| Crystal | Space group | Case | Theory | Remark | Work function [eV] |
|---|---|---|---|---|---|
| inverse Heusler Mn2FeAl | F-43m | (110) surface, 6.0 Å film | PBEsol | doubtful | 4.90 |
| La-Ir-Al compound LaIr2Al3 | Cmcm | (110) surface, 6.2 Å film | PBEsol | - | 3.47 |
| MgYAl | P63/mmc | (10-10) surface, 17.4 Å film | LDA | - | 3.69 |
| Mn-Fe-Co compound Mn2Fe2Co3 | Imm2 | (100) surface, 3.6 Å film | r2SCAN | doubtful | 4.01 |
| NbMo4SSe9 | - | sheet | PBEsol | doubtful | 5.49 |
| magnesium rhodium silicide MgRhSi2 | Cmcm | (010) surface, 4.5 Å film | r2SCAN | - | 4.33 |
| Ti-Nb-Pd compound Ti2NbPd | P4/mmm | (110) surface, 4.5 Å film | r²SCAN+SOC | - | 4.20 |
| Co-Pt compound CoPt3 | Pm-3m | (111) surface, 4.4 Å film | optB86b-vdW | - | 5.69 |
| Sc-Pt-In compound Sc3Pt4In | R-3m | (10-10) surface, 6.6 Å film | PBEsol | - | 3.71 |
| TiMoSi | Pnma | (001) surface, 8.0 Å film | PBEsol | - | 4.56 |
| lanthanum gallium antimonide La6GaSb2 | - | (10-10)-oriented slab, about 15 Å thick (on the ordered crystal's own axes) | HISS | - | 2.99 |
| Sc3Pd2Cu | P4/mmm | (110) surface, 4.6 Å film | HSE06 | - | 3.32 |